InPdPt2 (No. 11); DFT (r2SCAN); electrons per atom (filled shells, Pt 5d): 9.0; band centre from the Fermi level (filled shells, Pt 5d): -2.95 eV; electrons per atom (filled shells, Pd 4d): 9.3; band centre from the Fermi level (filled shells, Pd 4d): -2.87 eV; electrons per atom (filled shells, In 5s): 1.1; band centre from the Fermi level (filled shells, In 5s): -6.73 eV